First-principles data

DFT-PBEsol predicts that CdBe₄S₄Se in I4̄m2, tetragonal has a B0 of 85 GPa. DFT (LDA) gives CdAl₂SeTe₃ in P1, triclinic a heat of formation of -0.5 eV/atom. DFT-PBEsol predicts that ZrAg₂In in P2/m, monoclinic has a resistivity ρ at 300 K of 17 micro-ohm cm. DFT-PBEsol predicts that K₂NaOBr in P4/mmm, tetragonal has a volume per atom of 25 Å³/atom.